Q: What does r²SCAN give for S substituting for Sc at the Σ11 (113)[1-10] symmetric tilt grain boundary in L12 Al3Sc (areal solute density 1.81 atoms/nm²)?
A: The shortest S-Al distance is 2.34 Å, the shortest S-Sc distance is 2.44 Å and the expansion normal to the boundary, relative to the clean one is -0.01 Å.

Q: What does r²SCAN give for the Σ9 (221) symmetric tilt grain boundary about the [11̄0] axis in CsCl-type NiAl with S in place of Ni (areal solute density 4.06 atoms/nm²) (remark: a lower structure may exist; the solute changed the boundary's structure)?
A: The shortest S-Al distance is 2.35 Å, the shortest S-Ni distance is 2.35 Å, the Bader charge of the S solute is -1.42 e and the expansion normal to the boundary, relative to the clean one is 0.53 Å.

Q: What does r²SCAN give for the Cu-S pair (Cu on Al's site and S off-centre on a vacant Al site) in Al (Fm-3m) (108-site supercell, 5.08 Å apart, on lattice sites 4.88 Å apart, sharing no host neighbours, S beside 3 Al)?
A: The shortest S-Al distance is 2.37 Å and the displacement of S off the lattice site is 0.70 Å.

Task: estimate the r²SCAN result for S substituting for Cu at the (211) twin boundary in θ-CuAl2 (areal solute density 2.71 atoms/nm²) (remark: may include another fault beside the boundary; the solute changed the boundary's structure).
Answer: shortest S-Al distance 2.27 Å, Bader charge of the S solute -1.86 e and expansion normal to the boundary, relative to the clean one 0.37 Å